First-principles data

Compound & Symmetry & System & Theory & Remark & Result \\
\hline
A15 V$_3$Au & - & -2% strain applied along the [110] axis & r²SCAN & - & density of states within about 0.2 eV of the Fermi energy 1.582 states/eV per atom; strain energy E$_s$ 3.351 meV atom⁻¹; uniaxial stress (+ tensile, − compressive) -3.780 GPa \\
YAgGa & No. 12 & - & PET-OMAD-S (machine-learned potential) & - & formation energy per atom -0.54 eV atom⁻¹ \\
K2SI3Br3 & Fmm2 & +1.6% biaxial strain in the (001) plane & PET-OMat-S (machine-learned potential) & - & average volume per atom 37.2 Å³/atom \\
KPrS2 & R-3m & +1.6% biaxial strain in the (0001) plane & SevenNet-l3i5 (machine-learned potential) & - & strain energy E$_s$ 3.788 meV atom⁻¹; average in-plane normal stress (+ tensile, − compressive) 1.297 GPa \\
NiIn4 & Im-3m & - & r²SCAN & - & D$_{calc}$ 7.540 g/cm3; mean NN distance 2.646 Å; unit-cell parameter a 6.110 Å; mean distance d$_{avg}$ of the 8 nearest atoms from the Ni site 2.646 Å \\
Mg$_3$Y$_4$Co$_2$ & No. 10 & - & LDA & doubtful: it includes the strain energy of another functional's geometry & formation energy per atom -0.16 eV atom⁻¹ \\
Ga$_5$N$_4$Sb & No. 160 & +1% (0001) biaxial strain & rev-vdW-DF2 & - & density of states within about 0.2 eV of the Fermi energy 0.134 states/eV per atom; strain energy E$_s$ 2.674 meV atom⁻¹; average in-plane normal stress (+ tensile, − compressive) 2.946 GPa \\
Ta2SiC & P63/mmc & - & PET-OMAD-S (machine-learned potential) & - & bulk modulus B 213 GPa \\
Na$_2$CuF$_4$ & No. 14 & - & PBEsol & - & net magnetization 0.14 μB per atom \\
AgTi$_4$ & No. 166 & - & EAM (force field) & without LO-TO splitting & maximum zone-center phonon frequency (no LO-TO splitting) 270 cm-1 \\
Sr$_4$Cd$_5$La & No. 123 & - & r²SCAN & - & D$_{calc}$ 5.393 g/cm3; mean NN distance 3.459 Å; unit-cell parameter a 4.008 Å; cell parameter along the c axis 20.16 Å; avg. 1NN shell distance (Cd site) 3.595 Å \\
CuGaTeS & No. 9 & - & PET-MAD-S 1.6 (machine-learned potential) & - & average volume per atom 22.7 Å³/atom \\
AuBe5-type UNi$_5$ & - & +3% (111) biaxial strain & PBEsol & - & average volume per atom 12.8 Å³/atom \\
HgGa$_2$Te$_2$Se$_2$ & No. 1 & - & MVS & - & hole effective mass (harmonic mean over directions) 0.392 m0 \\
HfVSi$_4$C$_6$ & No. 8 & - & HSE06 & doubtful & theoretical bandgap 1.01 eV \\
Ni$_3$AlZn$_2$Ga & No. 12 & -2.4% (010) biaxial strain & PET-OMAD-S (machine-learned potential) & - & average volume per atom 12.5 Å³/atom \\
CsLiFeS$_2$ & No. 67 & collinear up-up-down state & PBEsol & - & largest local magnetic moment (spin contribution) 2.969 μB; density of states within about 0.4 eV of the Fermi energy 0.538 states/eV per atom; spin polarization around the Fermi energy -14.15 % \\
Hg$_4$SSe$_2$Te & No. 160 & +1.5% equibiaxial strain in (10$\bar{1}$0), other strain components zero & r²SCAN & - & strain energy E$_s$ 4.228 meV atom⁻¹; average in-plane normal stress (+ tensile, − compressive) 1.506 GPa \\
ZnPtF$_6$ & No. 163 & - & SevenNet-0 (machine-learned potential) & - & elastic stiffness coefficient c$_{44}$ 28.77 GPa; ν$_{VRH}$ 0.280; longitudinal wave velocity of the polycrystalline aggregate 3.370 km s⁻¹; polycrystalline transverse sound velocity 1.863 km s⁻¹; elastic-constant Debye temperature T$_D$ 263.5 K \\
NbMoSn$_2$S$_8$ & No. 12 & - & PBEsol & - & density of states within about 0.4 eV of the Fermi energy 0.462 states/eV per atom \\
MnBiO$_4$ & No. 141 & AFM ↑↓↑↓ & PBEsol & - & theoretical bandgap 0.00 eV \\
Sn$_2$HfO$_4$ & No. 135 & - & r²SCAN & - & formation energy per atom -2.35 eV atom⁻¹ \\
NbMo & C2/m & - & optPBE-vdW & - & average volume per atom 16.9 Å³/atom \\
VBiO$_3$ & No. 221 & lattice fixed to that of AlBiO$_3$ & AM05 & - & theoretical bandgap 0.00 eV \\